Simulation summary

B20 MnSi in P213
functional: PBEsol
computed band gap: 0.00 eV
expt.: band gap 0 eV (a metal, no gap)

MnRhPtAl in F-43m, (110) surface, 6.4 Å film
functional: r2SCAN
computed band gap: 0.00 eV

fluorite-type PtAl2 in Fm-3m, (311) surface, 10.7 Å film
functional: r2SCAN
computed band gap: 0.00 eV
expt.: bulk PtAl2 (Fm-3m): band gap 0 eV (a metal, no gap)

Pd2Ni(001) in Immm, t_film = 12.2 Å
functional: r²SCAN+rVV10
computed band gap: 0.00 eV

Mg8Ga in I4/mmm
functional: MS-PBEl
computed band gap: 0.00 eV

BeZnGe2As4(100) in I-42m, t_film = 13.8 Å
functional: HISS
computed band gap: 0.21 eV

Mg4PdZn2(0001) in R-3m, t_film = 7.2 Å
functional: r2SCAN
computed band gap: 0.00 eV

LaIrAl3, slab cut parallel to the (100) plane, about 9 Å thick, with germanium in place of the outermost aluminum
functional: HSE06
computed band gap: 0.00 eV

CdInSbSe, slab cut parallel to the (11-20) plane, ca. 9 Å thick, in the ordered crystal's own setting, outermost Sb sites occupied by P
functional: HSE06
computed band gap: 1.74 eV

PtRh4 in I4/m
functional: HSE06
computed band gap: 0.00 eV

W2MoPd in P4/nmm
functional: HSE06
computed band gap: 0.00 eV

Pd5Sn in C2/m, (100) surface, 8.3 Å film
functional: HSE06
computed band gap: 0.00 eV

Ta2MoSi2(100) in P4/mbm, t_film = 13.1 Å
functional: HSE06
computed band gap: 0.00 eV

Li3CdTi4Al4Ga4 in Fmm2
functional: r²SCAN+SOC
computed band gap: 0.00 eV

CaAl4 in Fmmm
functional: HSE06
computed band gap: 0.00 eV

Pt4NiAg(110) in P4/mmm, t_film = 3.9 Å
functional: PBEsol
computed band gap: 0.00 eV